wurtzite AlN [P63mc], K on Al's site, charge +1, spin 3/2, about C3v symmetry by r2SCAN on HSE06 geometries (remark: a state with opposed spins is lower; the ground state is unsure) => sum of Al atomic spin populations -0.01 electrons, sum of K atomic spin populations 0.13 electrons, sum of N atomic spin populations 2.87 electrons